DFT results

According to DFT-r2SCAN, neutral antisite vanadium on the W sublattice (site 2 of 2) in trigonal ordered WVS3.5Se0.5 (P3m1) (36-site supercell) has a density of states within about 0.4 eV of the Fermi level of 0.215 states/eV per atom, a spin polarisation near the Fermi level of -23.53 %, a net spin moment of the cell of 5.692 μB and a largest spin moment on one atom of 0.950 μB.
According to rMS-RPBEl, the neutral Pt vacancy (4-fold site) in tetragonal Ga4AuPt3Ba2 (P-4m2) (30-site supercell) has a density of states within about 0.4 eV of the Fermi level of 0.580 states/eV per atom.
At the DFT-r2SCAN level, Al-site Be in cubic Al12W (Im-3) (8.33% Be doping) shows a density of states within about 0.4 eV of the Fermi level of 0.392 states/eV per atom.
According to rev-vdW-DF2, tetragonal Al5FeHf (P4/mmm) has a density of states within about 0.4 eV of the Fermi level of 0.408 states/eV per atom.
According to DFT-HSE06, Ni-site Fe (site 2 of 2) in monoclinic Al4CuNi2 (C2/m) (25% Fe doping) (remark: doubtful) has a density of states within about 0.4 eV of the Fermi level of 0.215 states/eV per atom.
According to DFT-HSE06, Au-site Fe in A15 AuV3 (Pm-3n) (sublattice concentration 1/8) has a density of states within about 0.4 eV of the Fermi level of 0.777 states/eV per atom.
At the DFT-PBEsol level, Fe-site Ru in tetragonal ordered Sr0.75Ca0.25FeO3 (P4/mmm) (sublattice concentration 1/8) (remark: doubtful) shows a density of states within about 0.4 eV of the Fermi level of 0.343 states/eV per atom, a spin polarisation near the Fermi level of -7.71 %, a net spin moment of the cell of 21.87 μB and a largest spin moment on one atom of 2.824 μB.
At the DFT-r2SCAN level, Y-site La in CaCu5-type Fe5Y (P6/mmm) (sublattice concentration 1/6) shows a density of states within about 0.4 eV of the Fermi level of 0.785 states/eV per atom, a spin polarisation near the Fermi level of -63.50 %, a net spin moment of the cell of 73.14 μB and a largest spin moment on one atom of 2.810 μB.
At the DFT-r2SCAN level, Sn-site Sb in hexagonal SnCoMg2 (P63/mmc) (sublattice concentration 1/8) shows a density of states within about 0.4 eV of the Fermi level of 0.539 states/eV per atom.
At the DFT-PBEsol level, Ba2Au3Cu (Fmmm) shows a density of states within about 0.4 eV of the Fermi level of 0.403 states/eV per atom.
At the BEEF-vdW level, CaMgTi4O8 (Amm2) shows a density of states within about 0.4 eV of the Fermi level of 0.488 states/eV per atom.
According to N12, In substituting for Au (12-fold site) in Au5SiSb (P4/mmm) (1 in 20) has a density of states within about 0.4 eV of the Fermi level of 0.276 states/eV per atom.
According to DFT-HSE06, Ni-site Pt (6-fold site) in trigonal AuNi2Se3 (P-3m1) (sublattice concentration 1/12) has a density of states within about 0.4 eV of the Fermi level of 0.161 states/eV per atom.
At the DFT-HSE06 level, C-site N (site 2 of 8) in monoclinic NbTa4Hf3C8 (Cm) (sublattice concentration 1/24) shows a density of states within about 0.4 eV of the Fermi level of 0.230 states/eV per atom.
According to GAM, Cu substituting for Pt in CrIrPt2 (P4/mmm) (1 in 16) has a density of states within about 0.4 eV of the Fermi level of 1.118 states/eV per atom, a spin polarisation near the Fermi level of 47.78 %, a net spin moment of the cell of 18.94 μB and a largest spin moment on one atom of 2.813 μB.
According to optB88-vdW, the neutral Al vacancy (4-fold site) in tetragonal Al3MgSr (I-4m2) (45-site supercell) has a density of states within about 0.4 eV of the Fermi level of 0.360 states/eV per atom.
At the DFT-r2SCAN level, neutral antisite Ag on the Rh sublattice (site 2 of 3) in tetragonal Sn3AgRh4Sr2 (P-4m2) (30-site supercell) shows a density of states within about 0.4 eV of the Fermi level of 0.487 states/eV per atom.
At the DFT-PBEsol level, Zr2FeRuCo8 (P-4m2) shows a density of states within about 0.4 eV of the Fermi level of 1.281 states/eV per atom, a spin polarisation near the Fermi level of -51.15 %, a largest spin moment on one atom of 2.798 μB and an energy of mixing from ZrFeCo4 and ZrRuCo4 in the F-43m structure of 3.080 meV/atom.
According to DFT-HSE06, rhombohedral CuAg (R-3m) has a density of states within about 0.4 eV of the Fermi level of 0.232 states/eV per atom.
According to WC, Ti-site Ta in tetragonal In3Ti2 (P4/m) (sublattice concentration 1/12) has a density of states within about 0.4 eV of the Fermi level of 0.662 states/eV per atom.
According to HISS, tetragonal InAu5Mn (P4/mmm) has a density of states within about 0.4 eV of the Fermi level of 0.285 states/eV per atom, a spin polarisation near the Fermi level of -4.17 % and a largest spin moment on one atom of 4.670 μB.
According to DFT-PBEsol, In substituting for Au (5-fold site) in La2Au3AgSi4 (P-4m2) (1 in 12) has a density of states within about 0.4 eV of the Fermi level of 0.307 states/eV per atom.
At the v2-sregTM level, Hf3ZrMo2Ge4 (Amm2) shows a density of states within about 0.4 eV of the Fermi level of 0.339 states/eV per atom.
According to optB86b-vdW, Sn substituting for Zn (site 3 of 4) in Mg3RhZn8 (R3m) (12.5% Sn) (remark: doubtful) has a density of states within about 0.4 eV of the Fermi level of 0.306 states/eV per atom.
According to DFT-r2SCAN, the neutral La vacancy (site 2 of 5) in tetragonal SnInLa14 (P4/mmm) (32-site supercell) has a density of states within about 0.4 eV of the Fermi level of 1.357 states/eV per atom.
At the DFT-HSE06 level, Mn-site Cr in triclinic WMnO4 (P-1) (sublattice concentration 1/6) shows a density of states within about 0.4 eV of the Fermi level of 0.043 states/eV per atom, a spin polarisation near the Fermi level of 4.43 %, a net spin moment of the cell of 1.5 μB and a largest spin moment on one atom of 4.380 μB.
At the DFT-r2SCAN level, Ag-site In in orthorhombic AgNiRu2 (Cmmm) (sublattice concentration 1/9) shows a density of states within about 0.4 eV of the Fermi level of 1.353 states/eV per atom.
At the GAM level, N-site P (site 2 of 4) in trigonal W5Ti2C3N4 (P3m1) (8.33% P doping) shows a density of states within about 0.4 eV of the Fermi level of 0.367 states/eV per atom.
According to DFT-HSE06, Ag-site Pb (site 2 of 4) in orthorhombic AlAg (Fmm2) (sublattice concentration 1/12) has a density of states within about 0.4 eV of the Fermi level of 0.329 states/eV per atom.
According to rMGGAC, a neutral Au vacancy in Ba5Pd2Au (Fmmm) (32-atom cell) has a density of states within about 0.4 eV of the Fermi level of 0.772 states/eV per atom.
At the LAK level, tetragonal SnPt5Sb (P4/mmm) shows a density of states within about 0.4 eV of the Fermi level of 0.341 states/eV per atom.
According to HISS, cubic Zn2Ti3O (P4132) has a density of states within about 0.4 eV of the Fermi level of 0.604 states/eV per atom.